TM run on YCo3B2 [P6/mmm], at 15 GPa finished: calculated electronic band gap = 0.00 eV; vs experimental value: YCo3B2 (P6/mmm) at ambient pressure: band gap = 0 eV (a metal, no gap)
DFT-r2SCAN run on NiAu4Cu [P4/mmm] finished: near-Fermi-level density of states (DOS, window half-width ≈ 0.2 eV) = 0.430 states/eV per atom